Calculated properties

[DFT-PBE] LaCuOSe (space group P4/nmm), neutral Se vacancy, 32-atom cell: mean outward displacement of first-shell atoms from the defect site = -0.338 Å, maximum atomic displacement in the host lattice = 0.933 Å
[r2SCAN0] NbOI2 (space group P1), neutral O vacancy, 32-atom cell: calculated gap between the highest occupied and lowest unoccupied levels = 1.081 eV, highest spin moment of any atom = 0.002 μ_B
[MACE-MPA-0 (machine-learned potential)] InAlO₃ (space group C2/m, No. 12) (remark: without LO-TO splitting): highest Γ-point phonon frequency = 752 cm^-1
[DFT-r2SCAN] SrCu₂Sb₂ (space group P4/nmm, No. 129), (100) face, 4.5 Å thin film (remark: doubtful): density of states within about 0.2 eV of the Fermi energy = 0.359 states/eV per atom
[DFT-r2SCAN] Cs₆Cu₂SO (space group P3̄m1, No. 164) (remark: doubtful: it includes the strain energy of another functional's geometry): formation enthalpy = -0.5 eV/atom
[DFT-PBE] CoPt₂Ni₃, (100)-oriented slab, around 13 Å in thickness, indices relative to the ordered structure's axes, outermost Pt exchanged for Al: average distance from each atom to its closest neighbor = 2.500 Å, thickness between the outermost atoms = 10.57 Å, minimum distance d_min from a substitution site to any atom in the rest of the slab = 2.503 Å
[DFT-PBEsol] La₂FeCoSi₂ (space group P4̄m2, No. 115): lattice parameter along the a axis = 3.988 Å, c-axis length = 7.195 Å
[DFT-PBEsol] scandium orthotantalate (space group I4₁md, No. 109), (110) face, 9.5 Å thin film: electron affinity (EA) = 4.0 eV